Calculated properties

According to DFT (PBEsol), LaZnSi [P4/nmm] (on the lattice of LaZnAl) has a ρλ along the c-axis of 26.94 10⁻¹⁶ Ω m².
According to HSE12, Ga2 Hf1 Zr3 [Fmm2, orthorhombic] has a density of states within about 0.2 eV of the Fermi energy of 0.705 states/eV per atom.
At the r2SCANh level, dolomite-type BaB2SnO6 shows a V/N of 12.8 Å^3/atom.
At the MACE-MPA-0 (machine-learned potential) level, Al2 Ba1 Zn2 [P4/mmm, tetragonal] shows a V/N of 22.7 Å^3/atom.
At the r2SCAN meta-GGA level, Al3 Ga2 In1 Sb6 [P3m1, trigonal] (-1% (11-20) biaxial strain) shows an a of 4.376 Å, a c lattice constant of 21.36 Å, a density of 4.957 g/cm³, an average distance from each atom to its closest neighbor of 2.658 Å, a shortest Ga–neighbor distance in the first coordination shell of 2.642 Å and a d_max from Ga to its first coordination shell of 2.680 Å.
At the PET-OMAD-S (machine-learned potential) level, HgP2 [I4122] shows a formation energy of 0.02 eV atom⁻¹.
According to r2SCAN+D3(BJ)-ATM, As4 Mo2 Ta1 W1 [Pmm2, orthorhombic] has a density of states within about 0.2 eV of the Fermi energy of 0.483 states/eV per atom.
At the PET-OMat-S (machine-learned potential) level, Ge1 Li1 P1 Se1 [R3m, rhombohedral] shows an elastic constant C44 of 11.59 GPa, a polycrystalline Poisson's ratio ν (Hill average) of 0.290, a longitudinal sound velocity vl (polycrystalline) of 4.188 km s⁻¹, a transverse sound velocity vt of the polycrystalline aggregate of 2.275 km s⁻¹ and a θD from elastic constants of 269.4 K.
According to vdW-DF2, Zr3FeRh2 [P4/mmm] (remark: doubtful: it includes the strain energy of another functional's geometry) has a formation energy of -0.52 eV atom⁻¹.
According to HLE16, Pb3 S5 Zn2 [C2/m, monoclinic] has a theoretical Eg^dir of 1.520 eV.
At the DFT (PBEsol) level, In1 Lu2 O6 Sn3 [C2/m, monoclinic] (-2% (010) biaxial strain) shows a density of states within about 0.4 eV of the Fermi energy of 0.132 states/eV per atom and an average in-plane normal stress (+ tensile, − compressive) of -4.697 GPa.
According to r2SCAN+D3(BJ), Ga7 In1 S2 Se6 [P3m1, trigonal] (at 2 GPa) has a volume strain εV of -5.518 %.
At the PET-OMat-S (machine-learned potential) level, Al3 Pd1 Si2 Y3 [P-62m, hexagonal] shows a lowest zone-center optical phonon frequency (negative if imaginary) of 116.2 cm-1.
According to SCAN+rVV10, Hf1 Pt1 Si1 [F-43m, cubic] (at 2.5 GPa) has a theoretical Eg^dir of 2.448 eV.
At the HSE06 hybrid DFT level, Ba2 La1 O6 Ru1 [P-1, triclinic] (+1% (100) biaxial strain, out-of-plane dimension fixed) (remark: not the ground state) shows a total magnetic moment per atom of 0.30 μ_B/atom.
At the HSE06 hybrid DFT level, As5 Ga6 In1 Sb2 [Imm2, orthorhombic] (-1% (001) biaxial strain) shows a theoretical Eg^dir of 0.557 eV.
At the r2SCAN meta-GGA level, Ir3 La4 Ni1 [Pm, monoclinic] shows an average distance from Ir to its 3 nearest neighbors of 2.484 Å and an average distance from Ni to its 3 nearest neighbors of 2.402 Å.
According to HSE06 hybrid DFT, I5 Li1 Sn2 [C2, monoclinic] (remark: without LO-TO splitting) has a highest Γ-point phonon frequency of 233 cm-1.
According to HSE06 hybrid DFT, Cd1 Mg1 S1 Se1 [P-4m2, tetragonal] has a theoretical Eg^dir of 2.717 eV.
At the r2SCAN0 level, ZnInAlSe3Te [P1] shows a theoretical Eg^dir of 3.039 eV.
At the r2SCAN meta-GGA level, La1 Ni1 [R-3m, rhombohedral] shows a density of states within about 0.2 eV of the Fermi energy of 1.148 states/eV per atom and a mean magnitude of the group velocity on the Fermi surface of 2.638 10⁵ m/s.
According to r2SCAN meta-GGA, delafossite CuInO2 [R-3m, rhombohedral] (shear strain of +1.2% between the [11-20] and [1-100] directions) has an energy difference ΔE with respect to the unstrained lattice of 0.335 meV atom⁻¹ and a τ of 0.654 GPa.
According to DFT-LDA, Hf1 In3 N4 [Pm-3m, cubic] has a theoretical bandgap energy of 0.00 eV.
At the r2SCAN meta-GGA level, Be1 Te1 [P42/mnm, tetragonal] ([110] axis strained uniaxially by +1%) shows an energy difference ΔE with respect to the unstrained lattice of 0.440 meV atom⁻¹ and a tension-positive uniaxial stress of 0.598 GPa.